{"formula": "a-In–Ga–Zn–O with cation ratio In:Ga:Zn = 2:3:1", "case": "O atom (bonded to 1 In, 1 Ga and 2 Zn; 3.75 Å from the defect) at interstitial H (charge -1; as H on metal; nearest metals Zn at 1.6 Å, Zn at 1.8 Å, In at 2.6 Å, Ga at 3.1 Å and Ga at 3.4 Å)", "xc": "HSE06 on r2SCAN geometries", "remark": "such values missed their lab check; a learned potential made the glass; usually not the lowest form at this charge; includes a lasting rearrangement of the glass", "¹⁷O quadrupole coupling constant (C_Q) [MHz]": -3.10}
{"formula": "In-Ga-O in the amorphous phase (In:Ga at. ratio 1:1)", "case": "Ga atom (bonded to 4 O; 3.83 Å from the defect) at an O vacancy (charge 0; the missing O was bonded to 3 Ga; nearest metals Ga at 1.5 Å, Ga at 1.6 Å, Ga at 2.4 Å, In at 3.4 Å and Ga at 3.4 Å)", "xc": "DFT (r2SCAN)", "remark": "not checked against measurements; a learned potential made the glass; with the core hole its sign may differ", "initial-state gallium 1s core-electron binding energy minus its mean value in the film without defects [eV]": 0.20, "initial-state chemical shift of the Ga 1s XPS binding energy from the same atom's defect-free value [eV]": -0.12}
{"formula": "diamond cubic Si", "sg": "Fd-3m", "case": "Cr interstitial defect adjacent to a substitutional Au impurity (Cr_i–Au_Si), charge 0, spin 3/2, about C3v symmetry, nucleus: Si with 4 Si at 2.36 Å, 6.07 Å from the atom with the most spin, mean of 6 alike", "xc": "r2SCAN on HSE06 geometries", "remark": "may be spin-contaminated; sensitive to the k-mesh", "Voronoi spin population of the atom [electrons]": -0.022}
{"formula": "zinc-blende BP", "case": "La incorporated on the B sublattice (LaB)", "xc": "r2SCAN with HSE06 band edges", "remark": "not converged with the cell's size; unreliable, as a larger cell changes the relaxation energy greatly", "reorganisation energy λ for electron capture by a centre of charge +1 [eV]": 0.15}